Calculated properties

Compound  Symmetry  Case  Functional  Remark  Energy of formation [eV]
WMo₃Se₈  Imm2  neutral tungsten on the molybdenum site (W_{Mo}) (site 1 of 2), 24-atom cell, from the pure elements  MACE-MPA-0 (machine-learned potential)  doubtful: it includes the strain energy of another functional's geometry  0.33
wurtz-stannite AgCd2GaSe4  Pmn21  neutral Se vacancy (site 2 of 3), 32-atom cell, from the pure elements  PET-MAD-S 1.6 (machine-learned potential)  -  2.66